DFT-PBE predicts that the (11-20) surface of Al2AsBi (space group P3m1) (8.6 Å film) has an average nearest-neighbor distance of 2.535 Å, a slab thickness between the outermost nuclei of 7.591 Å and a minimum atomic pair distance r_min of 2.443 Å.

DFT-PBE predicts that the (100) surface of ZrO2 (space group Pca21) (8.0 Å film) has an average nearest-neighbor distance of 2.017 Å, a slab thickness between the outermost nuclei of 7.390 Å and a minimum atomic pair distance r_min of 1.988 Å.

DFT-PBE gives the (100) surface of FePdSi2 (space group P21) (13.9 Å film) (remark: doubtful) an average nearest-neighbor distance of 2.372 Å, a slab thickness between the outermost nuclei of 12.44 Å and a minimum atomic pair distance r_min of 2.312 Å.

DFT-r2SCAN gives the (111) surface of cubic Ag2O (space group Pn-3m) (5.4 Å film) an average nearest-neighbor distance of 2.063 Å, a slab thickness between the outermost nuclei of 4.170 Å and a minimum atomic pair distance r_min of 2.034 Å.

DFT-PBE predicts that the (11-20) surface of ZnPtAs2 (space group R3m) (6.1 Å film) has an average nearest-neighbor distance of 2.436 Å, a slab thickness between the outermost nuclei of 4.960 Å and a minimum atomic pair distance r_min of 2.384 Å.

DFT-PBE predicts that a (110)-oriented surface of vacancy-ordered double perovskite Cs2PbCl6 (7.7 Å film) has an average nearest-neighbor distance of 2.801 Å, a slab thickness between the outermost nuclei of 7.176 Å and a minimum atomic pair distance r_min of 2.550 Å.

DFT-PBE predicts that a (11-20)-oriented surface of ordered GaP0.4As0.4Sb0.2 (space group #160) (4.1 Å film) has an average nearest-neighbor distance of 2.388 Å, a slab thickness between the outermost nuclei of 3.086 Å and a minimum atomic pair distance r_min of 2.315 Å.

DFT-r2SCAN predicts that a (11-20)-oriented surface of AlBSb2 (space group #160) (6.0 Å film) has an average nearest-neighbor distance of 2.256 Å, a slab thickness between the outermost nuclei of 4.831 Å and a minimum atomic pair distance r_min of 1.725 Å.

DFT (LDA) predicts that a (101)-oriented surface of CuO (space group #131) (10.0 Å film) has an average nearest-neighbor distance of 1.854 Å, a slab thickness between the outermost nuclei of 8.449 Å and a minimum atomic pair distance r_min of 1.802 Å.

DFT-PBE predicts that a (100)-oriented surface of YNi2Ge2 (space group #139) (8.1 Å film) has an average nearest-neighbor distance of 2.457 Å, a slab thickness between the outermost nuclei of 6.672 Å and a minimum atomic pair distance r_min of 2.322 Å.

DFT-PBEsol predicts that a (11-20) film of InBP2 (about 7 Å thick (on the ordered crystal's own axes), with As for the outermost P) has an average nearest-neighbor distance of 2.100 Å, a vertical height h between the lowest and highest atoms of 6.816 Å and a substituent–host NN distance in the slab of 2.040 Å.

DFT-PBEsol gives a (10-10)-oriented surface of ordered In0.5Ga0.5AlO3 (space group #164) (11.0 Å film) an average nearest-neighbor distance of 1.893 Å, a slab thickness between the outermost nuclei of 10.54 Å and a minimum atomic pair distance r_min of 1.732 Å.

DFT-PBE predicts that a film, in (010) orientation, of YScInN3 (about 7 Å thick (on the ordered crystal's own axes), with Al for the outermost Y) has an average nearest-neighbor distance of 2.177 Å, a vertical height h between the lowest and highest atoms of 4.660 Å and a substituent–host NN distance in the slab of 1.981 Å.

DFT (LDA) gives a (110)-oriented surface of WAs (space group #109) (7.1 Å film) an average nearest-neighbor distance of 2.474 Å, a slab thickness between the outermost nuclei of 6.136 Å and a minimum atomic pair distance r_min of 2.407 Å.

DFT-PBE gives a (100)-oriented surface of NbSiAs (space group #129) (5.3 Å film) an average nearest-neighbor distance of 2.590 Å, a slab thickness between the outermost nuclei of 3.471 Å and a minimum atomic pair distance r_min of 2.470 Å.

PBE+D3(BJ) predicts that a sheet of ZrSSe (space group R3m) (3 layers) has an average nearest-neighbor distance of 2.613 Å, a vertical height h between the lowest and highest atoms of 15.60 Å and a mean layer spacing of 6.170 Å.

DFT (LDA) predicts that a (10-11)-oriented surface of PtCu (space group #166) (4.6 Å film) has an average nearest-neighbor distance of 2.439 Å, a slab thickness between the outermost nuclei of 3.147 Å and a minimum atomic pair distance r_min of 2.381 Å.

DFT-PBE gives the (110) surface of PdBiSb (space group P-1) (9.4 Å film) an average nearest-neighbor distance of 2.733 Å, a slab thickness between the outermost nuclei of 7.820 Å and a minimum atomic pair distance r_min of 2.664 Å.

DFT-PBE predicts that a (010)-oriented surface of VRuO4 (space group #65) (10.0 Å film) has an average nearest-neighbor distance of 1.881 Å, a slab thickness between the outermost nuclei of 9.530 Å and a minimum atomic pair distance r_min of 1.737 Å.

DFT-PBEsol gives a (110)-oriented surface of rock-salt LuS (space group #225) (11.3 Å film) an average nearest-neighbor distance of 2.615 Å, a slab thickness between the outermost nuclei of 9.557 Å and a minimum atomic pair distance r_min of 2.551 Å.

DFT-PBEsol gives a (010)-oriented surface of TaWMo (space group #42) (9.1 Å film) an average nearest-neighbor distance of 2.706 Å, a slab thickness between the outermost nuclei of 6.897 Å and a minimum atomic pair distance r_min of 2.676 Å.

PBE+D3(BJ) gives an isolated sheet of SnZnSe2 (space group #160) (4 layers) an average nearest-neighbor distance of 2.562 Å, a vertical height h between the lowest and highest atoms of 28.33 Å and a mean layer spacing of 7.819 Å.

DFT-PBEsol predicts that a (0001)-oriented surface of rhombohedral Bi (space group #166) (15.5 Å film) has an average nearest-neighbor distance of 3.070 Å, a slab thickness between the outermost nuclei of 13.40 Å and a minimum atomic pair distance r_min of 3.069 Å.

DFT-PBE predicts that a (110)-oriented surface of HfSnS4 (space group #88) (4.4 Å film) has an average nearest-neighbor distance of 2.389 Å, a slab thickness between the outermost nuclei of 3.187 Å and a minimum atomic pair distance r_min of 2.320 Å.

DFT-PBEsol predicts that a (001)-oriented surface of cubic SnO2 (space group #205) (7.7 Å film) has an average nearest-neighbor distance of 2.018 Å, a slab thickness between the outermost nuclei of 6.841 Å and a minimum atomic pair distance r_min of 1.976 Å.

DFT-PBEsol gives a (001)-oriented surface of Pb3S2Se (space group #71) (6.3 Å film) an average nearest-neighbor distance of 2.918 Å, a slab thickness between the outermost nuclei of 4.136 Å and a minimum atomic pair distance r_min of 2.883 Å.

DFT-PBE predicts that a (100)-oriented surface of ordered W0.5Mo0.5C (space group #44) (5.8 Å film) has an average nearest-neighbor distance of 2.095 Å, a slab thickness between the outermost nuclei of 4.176 Å and a minimum atomic pair distance r_min of 2.035 Å.

PBE+D3(BJ) gives an isolated sheet of ordered In0.5Ga0.5Se0.5Te0.5 (space group #160) (1 layer) an average nearest-neighbor distance of 2.635 Å, a vertical height h between the lowest and highest atoms of 5.240 Å and a cell parameter a of 4.031 Å.

DFT-PBE predicts that a (11-20)-oriented surface of MnZnOS (space group #156) (3.6 Å film) has an average nearest-neighbor distance of 2.004 Å, a slab thickness between the outermost nuclei of 2.760 Å and a minimum atomic pair distance r_min of 1.905 Å.

DFT-PBEsol predicts that a (110)-oriented surface of EuB6 (space group #221) (8.8 Å film) has an average nearest-neighbor distance of 1.847 Å, a slab thickness between the outermost nuclei of 7.569 Å and a minimum atomic pair distance r_min of 1.634 Å.

DFT-PBEsol predicts that a (001)-oriented surface of delta′-Ti2N (8.8 Å film) has an average nearest-neighbor distance of 2.042 Å, a slab thickness between the outermost nuclei of 6.825 Å and a minimum atomic pair distance r_min of 2.014 Å.

DFT-PBEsol predicts that a (11-20)-oriented surface of NaBiS2 (space group #166) (4.0 Å film) has an average nearest-neighbor distance of 2.569 Å, a slab thickness between the outermost nuclei of 1.659 Å and a minimum atomic pair distance r_min of 2.517 Å.